Computed values

crystal, theory, shortest interatomic distance to Ta at the equilibrium adsorption site (lowest in energy) [angstrom], height above the topmost atom of the clean surface at the most stable adsorption site [angstrom], atoms-in-molecules (AIM) charge at the lowest-energy site [e], adatom spin moment magnitude (Hirshfeld) at the preferred adsorption site [Bohr magnetons]
a single Ag adatom on Ta(100), r2SCAN+rVV10, 2.90, 1.84, -0.61, 0.00